{"compound": "tetragonal strontium zirconium titanium oxide (Sr₂ZrTiO₆)", "space_group": "P4mm", "method": "PBE", "relative total energy (Pmm2 phase taken as zero) [meV/atom]": 4.60}
{"compound": "tetragonal barium strontium zirconium oxide (BaSrZr₂O₆)", "space_group": "P4/mmm", "method": "rigid-ion Morse (force field)", "relative total energy (Pmm2 phase taken as zero) [meV/atom]": 0.00}
{"compound": "tetragonal lead hafnium titanium oxide (Pb₂HfTiO₆)", "space_group": "P4mm", "method": "r2SCAN", "remark": "doubtful: it includes the strain energy of another functional's geometry", "relative total energy (Pmm2 phase taken as zero) [meV/atom]": -5.50}
{"compound": "tetragonal ordered SnS₀.₅Se₀.₅", "space_group": "P4/mmm", "method": "PW91", "remark": "doubtful: it includes the strain energy of another functional's geometry", "relative total energy (Pmm2 phase taken as zero) [meV/atom]": 3.06}